- reduced-density amorphous InGaZnO4 (ρ = 5.24 g cm⁻³), O atom (neighbours Ga at 1.82 Å (which has 4 O), Zn at 2.01 Å (4 O), Zn at 2.01 Å (4 O), Zn at 2.09 Å (4 O)), defect-free, quenched sample 4, 1 eV broadening, energy scale calibrated to ZnO's measured peak: LAK with a full core hole on r2SCAN geometries (remark: not checked against measurements; a learned potential made the glass) peak cross-section of the O K-edge absorption (the only peak) 1.41 Mb